Calculated properties

We ran DFT-PBEsol on neutral Vac_Ag (site 3 of 3) in AlAg2Pd3 in C2/m (36-atom cell) and found that its DOS near EF (about ±0.4 eV) is 0.274 states/eV per atom.
We ran DFT-r2SCAN on the (100) facet of Co2CsP2 in I4/mmm (5.5 Å film) and found that its ⟨dNN⟩ is 2.420 Å, its geometric slab thickness excluding atomic radii is 4.447 Å and its minimum interatomic distance is 2.099 Å.
We ran DFT-PBEsol on the (100) facet of orthorhombic silver aluminum oxide (5.3 Å film) and found that its calculated Eg^dir is 1.854 eV.
When the (010) facet of In3Mg2Ca3 in Immm (7.4 Å film) is calculated with DFT-r2SCAN, the calculated band gap Eg is 0.00 eV.
We ran MACE-MPA-0 (machine-learned potential) on GaInSrBaO5 in Cm and found that its arithmetic mean of the Voigt and Reuss shear moduli is 44.51 GPa, its E_VRH is 115.5 GPa, its highest Gamma-point phonon wavenumber of the calculated cell is 676.9 cm^-1, its alloy formation enthalpy from the Ima2 parent compounds Ba2InGaO5 and Sr2InGaO5 is 11.53 meV/atom, its Voigt-Reuss-Hill Poisson ratio ν_VRH is 0.298 and its longitudinal sound velocity vl (polycrystalline) is 5.207 km/s.
When the (100) facet of CdPb3S4 in Imm2 (8.1 Å film) is calculated with r2SCAN+rVV10, the surface energy per unit area is 0.42 J m-2.
When BiMgBaH in P3m1 is calculated with PET-OMAD-S (machine-learned potential), the mean atomic volume is 26.0 Å^3/atom.
When neutral Vac_S (site 1 of 2) in a sheet of SnTiHfS6 (36-atom cell, from the pure elements) is calculated with DFT-HSE06 (remark: doubtful: it includes the strain energy of another functional's geometry), the defect formation energy is 1.41 eV.